First-principles data

Within HSE06, monoclinic Sr3CdBr6Cl2 in C2/m is found to have a calculated bandgap of 4.4 eV.
Within GW (G0W0@r2SCAN), huanzalaite (magnesium tungstate) is found to have a calculated bandgap of 5.4 eV. Experimentally, MgWO4 (P2/c) has a band gap of 4.06 eV (wolframite, direct, optical absorption).